First-principles data

DD-r²SCAN + one-dimensional multiphonon theory with HSE06 coupling run on m-HfO2, Ta–H complex (Ta_Hf–H_i), net spin 0 μB at charge 0 and 1 μB at charge -1 (remark: from an extrapolated curve; near or past the s-wave limit, so it only shows fast capture; such values missed their lab check badly, and real capture can be far faster) finished: electron-capture cross section of the 0 charge state at 300 K, direct multiphonon process = 1.8e-14 cm²
HSE06 + one-dimensional multiphonon theory run on wurtzite ZnO (P63mc, #186), Ga–vacancy complex (Ga_Zn–V_O), net spin 1 μB at charge +2 and 0 μB at charge +1 (remark: one charge is never the lowest (negative U); the pair isn't bound at some charges; near or past the s-wave limit, so it only shows fast capture; such values missed their lab check badly, and real capture can be far faster) finished: electron-capture cross section of the +2 charge state at 300 K, direct multiphonon process = 2.3e-13 cm², electron-capture cross section of the +2 charge state at 150 K, direct multiphonon process = 1.4e-13 cm², electron-capture cross section of the +2 charge state at 450 K, direct multiphonon process = 3.4e-13 cm², electron trapping coefficient at 300 K via direct multiphonon emission, trap charge state +2 prior to capture = 5.3e-06 cm³/s, Ea of the electron capture cross section around 300 K, defect initially in charge state +2 = 0.03 eV